First-principles data

[hybrid DFT (HSE06)] IrF4 (Fdd2), at 5 GPa: net magnetic moment μ = 0.20 μB/atom
[rMS-RPBEl] TaMnRhPt (Pmmm, No. 47), two-up, one-down spin sequence: net magnetic moment μ = 0.24 μB/atom
[hybrid DFT (HSE06)] CaTlInPbI6 (R3, No. 146): average volume per atom = 45.9 Å^3/atom
[DFT (PBEsol)] Co2NiSiO4 (Fmm2, No. 42) (remark: doubtful: it relaxed to a cell whose proportions differ from the given one's by over 8%): electronic DOS in a window of about ±0.2 eV centered on the Fermi energy = 0.337 states/eV per atom, spin polarization near the Fermi level = -99.28 %, maximum spin magnetic moment on a single atom = 2.231 μ_B